crystal & symmetry & case & theory & largest screened d-shell local moment in the paramagnetic phase [μ_B] & maximum instantaneous local moment of a d shell [μ_B] \\
\hline
tetragonal GaCoV2 & No. 123 & - & PBEsol+DMFT & 0.434 & 1.890 \\
orthorhombic MnMg3O4 & No. 47 & point defect F_O (site 1 of 3), 1 in 16 & PBEsol+DMFT & 4.845 & 4.861 \\